HSE06 with spin–orbit coupling predicts that electrons in Bi3Mg2Sb3O14 (space group R-3m) has a Seebeck coefficient α for a doping density of 1e+18/cm³ at 900 K of -675 μV/K, a Seebeck coefficient α for a doping density of 1e+19/cm³ at 900 K of -477 μV/K, a Seebeck coefficient α for a doping density of 1e+20/cm³ at 900 K of -286 μV/K and a Seebeck coefficient α for a doping density of 1e+21/cm³ at 900 K of -122 μV/K. DFT (r2SCAN) predicts that CuPrS₂ (space group P2₁/c) has an average phonon frequency of the Pr atoms of 113 cm-1, an average phonon frequency of the Cu atoms of 107 cm-1 and an average phonon frequency of the S atoms of 237 cm-1. HSE06 with spin–orbit coupling predicts that holes in Ba3CrN3 (space group P63/m) has a Seebeck coefficient α for a doping density of 1e+18/cm³ at 900 K of -21 μV/K, a Seebeck coefficient α for a doping density of 1e+19/cm³ at 900 K of -21 μV/K, a Seebeck coefficient α for a doping density of 1e+20/cm³ at 900 K of -21 μV/K and a Seebeck coefficient α for a doping density of 1e+21/cm³ at 900 K of -26 μV/K. r²SCAN with spin–orbit coupling predicts that electrons in B2S2O9 (space group C2) has a Seebeck coefficient α for a doping density of 1e+18/cm³ at 300 K of -438 μV/K, a Seebeck coefficient α for a doping density of 1e+19/cm³ at 300 K of -245 μV/K, a Seebeck coefficient α for a doping density of 1e+20/cm³ at 300 K of -87 μV/K and a Seebeck coefficient α for a doping density of 1e+21/cm³ at 300 K of -17 μV/K.